Relaxed structures from a DFT study of CH2CCHC(CH2)O adsorbed on Al/Ru-terminated RuAl(110)

They can include metastable forms and reference structures, such as a clean host or a free molecule. Learned potentials proposed many of the starting structures, and made any amorphous part.

A slab (Al32C5H5ORu32), relaxed in rev-vdW-DF2 with the first 32 atoms held:
75
Lattice="10.3674 0 0 -3.4558 9.7744 0 0 0 22.5" pbc="T T F"
Ru 0.864 1.222 6
Al 3.456 1.222 6
Ru 6.048 1.222 6
Al 8.639 1.222 6
Al 0 3.665 6
Ru 2.592 3.665 6
Al 5.184 3.665 6
Ru 7.776 3.665 6
Ru -0.864 6.109 6
Al 1.728 6.109 6
Ru 4.32 6.109 6
Al 6.912 6.109 6
Al -1.728 8.553 6
Ru 0.864 8.553 6
Al 3.456 8.553 6
Ru 6.048 8.553 6
Al 0 0 8.116
Ru 2.592 0 8.116
Al 5.184 0 8.116
Ru 7.776 0 8.116
Ru -0.864 2.444 8.116
Al 1.728 2.444 8.116
Ru 4.32 2.444 8.116
Al 6.912 2.444 8.116
Al -1.728 4.887 8.116
Ru 0.864 4.887 8.116
Al 3.456 4.887 8.116
Ru 6.048 4.887 8.116
Ru -2.592 7.331 8.116
Al 0 7.331 8.116
Ru 2.592 7.331 8.116
Al 5.184 7.331 8.116
Ru 0.855 1.236 10.205
Al 3.452 1.212 10.21
Al 8.637 1.204 10.203
Al 0.024 3.688 10.201
Ru 2.617 3.65 10.217
Ru 7.793 3.671 10.202
Ru -0.869 6.116 10.202
Al 1.722 6.093 10.198
Ru 4.329 6.108 10.211
Al 6.915 6.106 10.193
Ru 0.86 8.537 10.191
Al -1.734 8.56 10.216
Al 3.47 8.556 10.242
Ru 6.046 8.552 10.223
Ru 6.04 1.223 10.273
Al 5.184 3.65 10.27
Al 7.022 2.485 12.242
Ru 2.533 0.061 12.278
Ru -0.798 2.431 12.253
Al 1.745 2.5 12.342
Al -1.729 4.896 12.313
Ru 0.838 4.917 12.318
Al 3.416 4.88 12.278
Ru 2.545 7.271 12.278
Ru 7.734 7.308 12.283
Al -0.065 7.365 12.327
Al 1.705 9.66 12.269
Al 6.905 9.745 12.345
Ru 6.021 4.916 12.398
Al 5.144 7.323 12.358
Ru 4.342 9.748 12.438
Ru 4.298 2.467 12.544
O 5.059 0.825 13.859
C 5.561 3.411 13.932
C 6.339 1.102 14.287
C 6.582 2.49 14.429
C 5.46 4.735 14.49
C 7.219 0.006 14.574
H 4.472 5.114 14.766
H 3.264 8.877 14.934
H 8.126 0.262 15.13
H 7.387 2.843 15.085
H 6.24 5.051 15.197

A slab (Al32C5H5ORu32), relaxed in rev-vdW-DF2 with the first 32 atoms held:
75
Lattice="10.3674 0 0 -3.4558 9.7744 0 0 0 22.5" pbc="T T F"
Ru 0.864 1.222 6
Al 3.456 1.222 6
Ru 6.048 1.222 6
Al 8.639 1.222 6
Al 0 3.665 6
Ru 2.592 3.665 6
Al 5.184 3.665 6
Ru 7.776 3.665 6
Ru -0.864 6.109 6
Al 1.728 6.109 6
Ru 4.32 6.109 6
Al 6.912 6.109 6
Al -1.728 8.553 6
Ru 0.864 8.553 6
Al 3.456 8.553 6
Ru 6.048 8.553 6
Al 0 0 8.116
Ru 2.592 0 8.116
Al 5.184 0 8.116
Ru 7.776 0 8.116
Ru -0.864 2.444 8.116
Al 1.728 2.444 8.116
Ru 4.32 2.444 8.116
Al 6.912 2.444 8.116
Al -1.728 4.887 8.116
Ru 0.864 4.887 8.116
Al 3.456 4.887 8.116
Ru 6.048 4.887 8.116
Ru -2.592 7.331 8.116
Al 0 7.331 8.116
Ru 2.592 7.331 8.116
Al 5.184 7.331 8.116
Ru 0.855 1.217 10.221
Al 3.442 1.208 10.217
Ru 6.032 1.221 10.209
Al 8.641 1.204 10.23
Al 0.013 3.655 10.203
Ru 2.602 3.667 10.204
Al 5.202 3.675 10.214
Ru -0.866 6.127 10.203
Al 1.736 6.11 10.2
Ru 4.327 6.11 10.217
Ru 0.873 8.547 10.205
Ru 6.066 8.539 10.214
Al -1.71 8.571 10.17
Al 3.456 8.559 10.195
Ru 7.784 3.651 10.28
Al 6.905 6.08 10.272
Al -1.612 4.898 12.246
Al 5.114 0.052 12.336
Al 1.732 2.394 12.338
Al 6.897 2.37 12.325
Ru 4.255 2.491 12.261
Ru 0.934 4.864 12.267
Al 3.449 4.949 12.348
Al -0.006 7.311 12.324
Al 5.118 7.342 12.269
Ru 2.535 7.387 12.294
Ru -0.924 9.7 12.309
Ru 4.277 9.728 12.298
Ru -0.827 2.408 12.39
Ru 7.756 7.327 12.409
Al 6.869 9.752 12.35
Ru 5.969 4.959 12.518
O 6.798 3.358 13.907
C 7.2 6.051 13.903
C 8.043 3.728 14.331
C 8.259 5.125 14.391
C 5.861 6.039 14.445
C 9.014 2.687 14.546
H 5.32 6.988 14.586
H 8.593 1.765 14.96
H -1.265 5.516 14.967
H -0.44 3.011 15.056
H 5.622 5.311 15.232

A slab (Al32C5H5ORu32), relaxed in rev-vdW-DF2 with the first 32 atoms held:
75
Lattice="10.3674 0 0 -3.4558 9.7744 0 0 0 22.5" pbc="T T F"
Ru 0.864 1.222 6
Al 3.456 1.222 6
Ru 6.048 1.222 6
Al 8.639 1.222 6
Al 0 3.665 6
Ru 2.592 3.665 6
Al 5.184 3.665 6
Ru 7.776 3.665 6
Ru -0.864 6.109 6
Al 1.728 6.109 6
Ru 4.32 6.109 6
Al 6.912 6.109 6
Al -1.728 8.553 6
Ru 0.864 8.553 6
Al 3.456 8.553 6
Ru 6.048 8.553 6
Al 0 0 8.116
Ru 2.592 0 8.116
Al 5.184 0 8.116
Ru 7.776 0 8.116
Ru -0.864 2.444 8.116
Al 1.728 2.444 8.116
Ru 4.32 2.444 8.116
Al 6.912 2.444 8.116
Al -1.728 4.887 8.116
Ru 0.864 4.887 8.116
Al 3.456 4.887 8.116
Ru 6.048 4.887 8.116
Ru -2.592 7.331 8.116
Al 0 7.331 8.116
Ru 2.592 7.331 8.116
Al 5.184 7.331 8.116
Ru 0.859 1.24 10.246
Al 3.459 1.215 10.199
Ru 6.044 1.207 10.18
Al 8.654 1.241 10.23
Al 5.19 3.685 10.213
Ru 7.775 3.657 10.208
Ru -0.846 6.119 10.211
Al 1.728 6.102 10.206
Ru 4.321 6.114 10.211
Al 6.891 6.112 10.223
Al -1.742 8.554 10.196
Ru 0.867 8.552 10.203
Al 3.455 8.551 10.216
Ru 6.036 8.551 10.195
Al 0.004 3.673 10.3
Ru 2.581 3.659 10.253
Al 8.575 4.993 12.171
Al 10.355 0.018 12.302
Al 1.822 2.325 12.322
Ru 4.386 2.4 12.275
Al 6.937 2.398 12.255
Al 3.473 4.869 12.298
Al -0.007 7.322 12.332
Ru 2.595 7.322 12.287
Al 5.162 7.328 12.337
Ru 7.736 7.411 12.297
Ru -0.811 9.704 12.275
Al 1.769 9.747 12.347
Ru 4.336 9.762 12.296
Ru 6.029 4.892 12.383
Ru 9.44 2.522 12.495
Ru 0.874 4.981 12.546
O 0.877 2.523 13.942
C 8.804 3.856 13.959
C 7.589 4.61 14.131
H 6.61 4.034 14.151
C 0.89 3.835 14.34
H 3.029 3.984 14.549
C -0.363 4.507 14.461
C 2.107 4.573 14.455
H 7.606 5.425 14.868
H -0.434 5.377 15.124
H 2.099 5.485 15.056

A slab (Al32C5H5ORu32), relaxed in rev-vdW-DF2 with the first 32 atoms held:
75
Lattice="10.3674 0 0 -3.4558 9.7744 0 0 0 22.5" pbc="T T F"
Ru 0.864 1.222 6
Al 3.456 1.222 6
Ru 6.048 1.222 6
Al 8.639 1.222 6
Al 0 3.665 6
Ru 2.592 3.665 6
Al 5.184 3.665 6
Ru 7.776 3.665 6
Ru -0.864 6.109 6
Al 1.728 6.109 6
Ru 4.32 6.109 6
Al 6.912 6.109 6
Al -1.728 8.553 6
Ru 0.864 8.553 6
Al 3.456 8.553 6
Ru 6.048 8.553 6
Al 0 0 8.116
Ru 2.592 0 8.116
Al 5.184 0 8.116
Ru 7.776 0 8.116
Ru -0.864 2.444 8.116
Al 1.728 2.444 8.116
Ru 4.32 2.444 8.116
Al 6.912 2.444 8.116
Al -1.728 4.887 8.116
Ru 0.864 4.887 8.116
Al 3.456 4.887 8.116
Ru 6.048 4.887 8.116
Ru -2.592 7.331 8.116
Al 0 7.331 8.116
Ru 2.592 7.331 8.116
Al 5.184 7.331 8.116
Ru 0.865 1.216 10.206
Al 3.451 1.211 10.22
Ru 6.057 1.222 10.203
Al 8.648 1.252 10.209
Al 5.178 3.649 10.204
Ru 2.595 3.669 10.203
Ru 7.766 3.671 10.206
Al 1.736 6.092 10.209
Ru 4.323 6.101 10.205
Al 6.903 6.128 10.177
Ru 0.848 8.553 10.23
Al 3.445 8.551 10.205
Ru 6.033 8.574 10.201
Al -0.002 3.667 10.251
Ru -0.874 6.129 10.272
Al -1.749 8.551 10.266
Al 10.336 0.049 12.312
Ru 7.764 0.052 12.269
Al 1.781 2.38 12.277
Ru 4.35 2.421 12.3
Al 6.933 2.494 12.349
Al 3.451 4.841 12.349
Ru 6.006 4.919 12.257
Al 8.558 4.939 12.278
Al 0.183 7.244 12.329
Ru 2.669 7.29 12.28
Al 5.146 7.389 12.337
Al 1.765 9.756 12.319
Ru -0.83 2.468 12.408
Ru 7.601 7.367 12.442
Ru -0.869 9.746 12.366
Ru 0.868 4.812 12.461
O -0.479 8.069 13.862
C -0.332 5.118 14.059
H -0.877 2.965 14.233
C 0.022 3.728 14.17
C -1.577 7.309 14.254
C -1.357 5.89 14.568
C -2.782 7.971 14.599
H -2.729 9.039 14.826
H 0.756 3.415 14.92
H 6.841 7.416 15.174
H 8.332 5.469 15.321

A slab (Al32C5H5ORu32), relaxed in rev-vdW-DF2 with the first 32 atoms held:
75
Lattice="10.3674 0 0 -3.4558 9.7744 0 0 0 22.5" pbc="T T F"
Ru 0.864 1.222 6
Al 3.456 1.222 6
Ru 6.048 1.222 6
Al 8.639 1.222 6
Al 0 3.665 6
Ru 2.592 3.665 6
Al 5.184 3.665 6
Ru 7.776 3.665 6
Ru -0.864 6.109 6
Al 1.728 6.109 6
Ru 4.32 6.109 6
Al 6.912 6.109 6
Al -1.728 8.553 6
Ru 0.864 8.553 6
Al 3.456 8.553 6
Ru 6.048 8.553 6
Al 0 0 8.116
Ru 2.592 0 8.116
Al 5.184 0 8.116
Ru 7.776 0 8.116
Ru -0.864 2.444 8.116
Al 1.728 2.444 8.116
Ru 4.32 2.444 8.116
Al 6.912 2.444 8.116
Al -1.728 4.887 8.116
Ru 0.864 4.887 8.116
Al 3.456 4.887 8.116
Ru 6.048 4.887 8.116
Ru -2.592 7.331 8.116
Al 0 7.331 8.116
Ru 2.592 7.331 8.116
Al 5.184 7.331 8.116
Ru 0.864 1.22 10.21
Al 3.462 1.22 10.215
Ru 6.04 1.23 10.195
Al 8.648 1.216 10.21
Al 0.005 3.687 10.213
Ru 7.778 3.669 10.21
Ru -0.885 6.112 10.202
Al 1.701 6.095 10.197
Ru 4.301 6.127 10.212
Al 6.884 6.098 10.21
Al -1.732 8.549 10.209
Ru 0.873 8.545 10.209
Ru 6.053 8.542 10.207
Al 3.471 8.579 10.198
Ru 2.602 3.656 10.304
Al 5.189 3.685 10.264
Al 7.001 2.4 12.244
Ru 2.527 7.414 12.234
Ru -0.812 2.443 12.283
Al 8.628 4.877 12.327
Ru 0.828 4.964 12.305
Al 3.504 4.984 12.319
Al -0.07 7.314 12.331
Al 5.157 7.324 12.344
Ru 7.732 7.299 12.293
Al -3.431 9.739 12.322
Ru -0.82 9.725 12.274
Ru 4.347 9.762 12.307
Al 5.211 0.039 12.352
Al 1.764 2.335 12.383
Ru 4.445 2.412 12.443
Ru 6.023 4.89 12.502
O 2.455 4.71 13.853
C 5.186 3.656 13.977
C 2.664 3.482 14.375
H 7.295 3.258 14.532
C 6.489 4.007 14.46
C 1.525 2.666 14.585
C 4.026 3.063 14.567
H 0.586 3.182 14.809
H 1.68 1.707 15.087
H 4.195 2.315 15.349
H 6.528 4.715 15.299
